crystal & symmetry & case & theory & remark & result \\
\hline
gas-phase dissociative ionization e⁻ + GaH2(NMe2) → GaH2 + NMe2⁺ (rearranged) + 2 e⁻ & - & - & B2GP-PLYP-D3(BJ)//ωB97X-D3(BJ) & not checked against measurements & thermochemical threshold energy at 0 K 9.25 eV \\
reaction Al(C2H5)2(EtCp)* → Al(C2H5)2* + (EtCp)* on Al/Ru-terminated RuAl(110) & - & - & harmonic transition-state theory on r2SCAN+rVV10//rev-vdW-DF2 & the same calculation in rev-vdW-DF2 missed its lab check on barriers; an adsorbate's ring lies on the surface, and has nearly left its metal; the slab's lower magnetic state isn't used & log10 of the forward rate constant in s⁻¹ (200 °C) 11.2; log10 of the forward rate constant in s⁻¹ (300 °C) 11.8; log10 of the forward rate constant in s⁻¹ (400 °C) 12.1 \\
otherwise H-covered Si(110) & - & band of the bend of SiH bonded to three Si (4 modes per cell) at the reacting site after the step SnH4(g) → SnH3* + H* (at two bonded surface atoms (bare Si and bare Si)), 1.3 nm² cell & r2SCAN+rVV10 & the product may have lower forms & harmonic wavenumber (intensity-weighted mean) 630 cm-1; harmonic wavenumber with D in place of H 475 cm-1 \\
antipolar Pbca phase of HfO2 with Al and W substituted on 6.25% and 3.12% of the cation sites, respectively & - & σ = 0, single SQS configuration, Hf29Al2WO64 & r²SCAN & not checked against measurements & energy relative to the polar Pca21 phase 2.9 meV per formula unit \\
rocksalt-structured AlN with 4.17% of its cation sites taken by B and 4.17% by Y & - & σ = 0, single SQS configuration, Al44B2Y2N48 & HSE06 on r2SCAN+rVV10 geometries & this method missed its lab check & calculated band gap (counting any defect levels) 4.6 eV \\
graphite (0001) & - & recoil ejection of C from the surface, out-of-plane outward kick to the highest-lying C, surface bonds 3 C-C, 1.30 nm² cell, T 0 K & RPBE on r2SCAN geometries & the same calculation in r2SCAN missed its lab check on differences between elements' cohesive energies & frozen-atom removal energy (to take neutral C far away with every atom frozen) 15.36 eV \\
the gas-phase protolysis VCl4 + HN(CH3)2 → V(N(CH3)2)Cl3 + HCl & - & - & ωB97X-D3(BJ) & - & activation entropy at 298 K and 1 bar (from separated reactants, doublet path) -156.5 J/(mol K); zero-point contribution to the activation enthalpy (from separated reactants, doublet path) -12.1 kJ/mol \\
GaN & - & Be dopant on a Ga site neighboring a Ga monovacancy, charge -1, spin 3/2, about C1 symmetry, nucleus: N with 1 Be at 1.76 Å and 2 Ga at 1.93 Å, with the most spin & HSE & - & isotropic ¹⁴N hyperfine coupling a 10.3 MHz; axial ¹⁴N hyperfine coupling b (A∥ = a + 2b) 13.0 MHz; quadrupole coupling eQVzz/h of ¹⁴N 4.46 MHz; field-gradient asymmetry η 0.29; net spin on the atom (in its Voronoi cell) 0.866 electrons; net s spin on the atom (in its PAW sphere) 0.022 electrons \\
NO/θ-CuAl2(101) (Al/Cu-terminated) & - & A = 1.41 nm² & rev-vdW-DF2 & not checked against measurements; the surface itself rearranges; at best metastable in rev-vdW-DF2 & mean adsorption energy per adsorbate (negative if bound) (2.8 per nm²) -3.07 eV; mean adsorption energy per adsorbate (negative if bound) (7.1 per nm²) -2.70 eV; mean adsorption energy per adsorbate (negative if bound) (8.5 per nm²) -2.33 eV \\
In2O3 with an amorphous structure & - & O atom (bonded to 4 In; 2.85 Å from the defect) at interstitial H (charge +1; as a hydroxyl; nearest metals In at 2.5 Å, In at 2.6 Å, In at 2.7 Å, In at 2.8 Å and In at 2.9 Å) & r²SCAN & such values missed their lab check; a learned potential made the glass & quadrupole coupling C_Q of ¹⁷O -0.51 MHz; field-gradient asymmetry η 0.13 \\
wurtzite ZnO & P63mc & Cu on Zn's site next to a vacancy of O, charge 0, spin 1/2, about Cs symmetry, nucleus: Cu with 3 O at 1.91 to 1.95 Å, part of the defect and with the most spin & HSE & transition-metal guests' couplings missed their lab check; this charge is never the stable one; much of the isotropic part may be the PAW potential's error; the orbital term is left out, and may be large & principal ⁶³Cu hyperfine value (smallest in size) -130 MHz; principal ⁶³Cu hyperfine value (middle in size) 203 MHz; principal ⁶³Cu hyperfine value (largest in size) -771 MHz; core-polarization part of the isotropic ⁶³Cu hyperfine coupling -235 MHz \\
bare, unpassivated (101) surface of the anatase polymorph of TiO2 & - & Hf atom (bonded to 4 I, and to 2 O of the surface) of intact adsorbed HfI4, surface coverage 0.86 nm⁻² & HSE06 ΔSCF on r2SCAN+rVV10 geometries & not checked against measurements; less sure for a transition metal in a compound & core-level Hf 4f7/2 binding-energy shift (relative to Hf bonded to 4 I in gaseous HfI4) -1.28 eV \\